Calculated properties

At the PBEsol on HSE06 geometries level, a Si-on-Hf substitution in ferroelectric orthorhombic hafnium oxide (charge state -1, total spin 1/2, approximate point group C1) (remark: the electron may be partly the host's own) shows a combined contribution of all hafnium atoms to the net spin magnetisation of 0.08 electrons, a combined contribution of all oxygen atoms to the net spin magnetisation of 0.37 electrons and a combined contribution of all silicon atoms to the net spin magnetisation of 0.55 electrons.